Calculated properties

DFT-r2SCAN gives Ag2Sc2ZrS6 (space group P-31m) a 4d orbital population per Ag atom (occupied states) of 9.8, an occupied Ag 4d band center relative to the valence band maximum of -3.17 eV, a 3d orbital population per Sc atom (occupied states) of 1.7, a 4d orbital population per Zr atom (occupied states) of 2.6, a 3p orbital population per S atom (occupied states) of 4.8 and an occupied S 3p band center relative to the valence band maximum of -2.74 eV.
DFT-r2SCAN gives FrSO3F (space group P21/c) a formation energy per atom of -1.96 eV/atom.
r2SCAN+rVV10 predicts that cesium lanthanum actinium telluride (Cs3LaAc2Te6) (space group C2/m) has a Vzz(La) of 1.69 ×10²¹ V/m², a lanthanum electric field gradient (EFG) asymmetry parameter of 0.09, an absolute value of the nuclear quadrupole coupling constant of lanthanum of 8.41 MHz, a highest-frequency La NQR line of 1.80 MHz, a Vzz(Ac) of 5.95 ×10²¹ V/m² and an actinium electric field gradient (EFG) asymmetry parameter of 0.03.
DFT-r2SCAN gives strontium manganese ruthenium arsenide (SrMnRuAs2) (space group I-4m2) a slope of ln(magnetic moment) vs. ln(volume) of 0.54 and a hydrostatic bulk modulus of 71.7 GPa.
DFT-r2SCAN gives the Ag-Ga-Sn compound Ag5Ga2Sn (space group Immm) a real part of the dielectric constant at a wavelength of 633 nm of -23 and a dielectric loss factor ε″ at 633 nm wavelength of 17.
DFT-r2SCAN gives the Ru-Au-Al compound RuAuAl2 (space group Cmmm) a reflectivity at 450 nm of 36 %, a reflectivity at 550 nm of 42 %, a reflectivity at 633 nm of 54 % and a reflectivity at 650 nm of 56 %.
DFT-r2SCAN gives GdYO2Cl2 (space group P4mm) an E_hull of 10 meV atom⁻¹, an E_coh of 6.14 eV/atom and a mass density of 5.62 g/cc.
DFT-r2SCAN gives BaZnPF (space group P4/nmm) a bulk modulus divided by modulus of rigidity of 1.76, a longitudinal wave velocity of 4.53 km s⁻¹, a transverse elastic wave velocity vt of 2.58 km s⁻¹, a Debye-averaged speed of sound of 2.86 km s⁻¹, a θ_Debye of 312 K and an amorphous limit of the lattice thermal conductivity of 0.72 W/mK.